Calculated properties

| crystal | symmetry | method | result |
|---|---|---|---|
| ScTi7 | P-6m2 | PET-OMAD-S (machine-learned potential) | cell volume per atom 17.4 A^3/atom |
| ZrCo2Si2 | I4/mmm | DFT-r2SCAN | ρλ product along [001] 8.704 10⁻¹⁶ Ω m² |